Al$_2$Zn$_2$Se$_3$Te$_2$ (P-3m1) by vdW-DF3-opt2 => lowest Γ-point phonon frequency excluding acoustic modes (imaginary reported as negative) -94.31 cm⁻¹
VAs$_2$ (C2/m) by r2SCAN => compression modulus 130 GPa
Cd$_2$Ti$_3$ (R-3m) by r2SCAN => total magnetic moment per atom 0.46 μB/atom
Th2NBiO (P3m1) by r2SCAN => volume per atom 22.1 Å3/atom
LaAsO$_4$ (I4$_1$/amd) by MS0 => E$_f$ -2.58 eV per atom; vs measured: LaAsO4 (P21/c): formation enthalpy -2.6894 eV/atom (298 K)
ordered Hf$_{0.25}$Ti$_{0.75}$ (Cmcm) by HSE06 (remark: doubtful: it includes the strain energy of another functional's geometry) => E$_f$ 0.05 eV per atom
BiCd$_2$ScO$_6$ (R3) by PBEsol => lowest Γ-point phonon frequency excluding acoustic modes (imaginary reported as negative) 90.11 cm⁻¹
PbZnLa (P6$_3$mc) by PBEsol => DOS within ~0.2 eV of E$_F$ 0.693 states/eV per atom, arithmetic mean of the Voigt and Reuss shear moduli 26.72 GPa, E$_{Hill}$ 69.28 GPa, second-order elastic constant C$_{11}$ 105.7 GPa, second-order elastic constant C$_{12}$ 38.58 GPa, second-order elastic constant C$_{13}$ 51.61 GPa
MgScPtCu (F-43m) by M06-SX => theoretical E$_{gap}$ 0.00 eV
Al2ZnGeN4 (I-4) by B1WC => theoretical E$_{gap}$ 4.01 eV
VTiGe (P4/nmm) by r2SCAN => length of lattice vector a 3.569 Å, c-axis lattice parameter 7.041 Å, ρ 6.347 g/cm^3, avg. NN distance r$_{NN}$ 2.572 Å, shortest bond length from V to its first coordination sphere 2.524 Å, first-shell V bond distance (max.) 2.577 Å
Ba2SrMn2O8 (R-3m) by HSE12 => largest local spin magnetic moment μ$_{spin}$ 1.664 μB
ordered Sn$_{0.0625}$Ge$_{0.75}$Si$_{0.1875}$ (P3m1) by PET-OMAD-S (machine-learned potential) => lowest Γ-point phonon frequency excluding acoustic modes (imaginary reported as negative) 26.42 cm⁻¹
NiSe$_2$ (P-3m1) by optB88-vdW => DOS within ~0.4 eV of E$_F$ 0.526 states/eV per atom
WMoSi4C6 (P3m1) by rev-vdW-DF2 => volume per atom 11.2 Å3/atom
Ga$_3$Ca$_2$Ge (Cm) by HSE06 => volume per atom 21.6 Å3/atom
TiHf$_2$S$_6$ (P-3m1), biaxially strained by -2% in the (0001) plane by MACE-MPA-0+D3(BJ) (machine-learned potential) => lowest Γ-point phonon frequency excluding acoustic modes (imaginary reported as negative) 20.49 cm⁻¹
Mg$_6$SeTe$_5$ (R3), biaxially strained by +3% in the (10-10) plane by r2SCAN (remark: without LO-TO splitting) => ω$_{max}$(Γ) 267 cm⁻¹
Cu2GaBSe4 (I-4) by WC => hole effective mass (harmonic mean over directions) 0.366 m₀
ZrOSe (P4/nmm) by PET-MAD-S 1.6 (machine-learned potential) => average κ$_L$ at 300 K 10.90 W m⁻¹ K⁻¹, lattice contribution to the thermal conductivity normal to the c axis at 300 K 12.96 W m⁻¹ K⁻¹, κ$_L$,c(300 K) 6.794 W m⁻¹ K⁻¹, average κ$_L$ at 300 K (isotopically pure) 11.53 W m⁻¹ K⁻¹
AgAlO2 (I-42d) by WC (remark: doubtful: it includes the strain energy of another functional's geometry) => E − E(P63/mmc) 139.4 meV per atom
gamma-Ni$_2$SiO$_4$, biaxially strained by +1.5% in the (111) plane by HSE06 => total magnetic moment per atom 0.57 μB/atom
LaCsTe$_2$ (R3m), uniaxial [11-20] strain of +2.4% by HSE06 => theoretical lowest direct bandgap 2.848 eV, ΔE vs. the undeformed cell 2.582 meV per atom, uniaxial stress σ (positive in tension) 0.785 GPa
AlBN$_2$ (Pmc2$_1$), +1% biaxial (001) strain at constant perpendicular cell length by r2SCAN => ΔE vs. the undeformed cell 2.987 meV per atom, average in-plane stress (σ$_{xx}$ + σ$_{yy}$)/2 (tensile > 0) 6.413 GPa
I4InKRb2 (P2/m, #10) by PBEsol (remark: doubtful) => effective mass of electrons 0.49 m₀
BiRbSTe (R3m) by PET-OMat-S+D3(BJ) (machine-learned potential) => arithmetic mean of the Voigt and Reuss shear moduli 18.51 GPa, E$_{Hill}$ 46.79 GPa, second-order elastic constant C$_{11}$ 59.69 GPa, second-order elastic constant C$_{12}$ 17.09 GPa, second-order elastic constant C$_{13}$ 22.41 GPa, second-order elastic constant C$_{33}$ 53.68 GPa
AlIrCuTa (Pmmm) by r2SCAN => E$_f$ -0.33 eV per atom
InAlAg$_2$MgSr (C2/m) by r2SCAN => volume per atom 23.7 Å3/atom
ordered In$_{0.5}$Al$_{0.25}$Ga$_{0.25}$As$_{0.5}$Sb$_{0.5}$ (Pm) by PET-OMat-S (machine-learned potential) => volume per atom 29.7 Å3/atom
MgP$_2$O$_6$ (C2/m), same cell size and shape as MgAs$_2$O$_6$ by r2SCAN+D3(BJ) (remark: without LO-TO splitting) => ω$_{max}$(Γ) 1234 cm⁻¹
Zr$_2$Y$_3$N$_4$ (P-3m1) by OFR2 => E$_f$ -1.76 eV per atom
ScNi5Al4 (P4/mmm) by PBEsol => DOS within ~0.2 eV of E$_F$ 0.504 states/eV per atom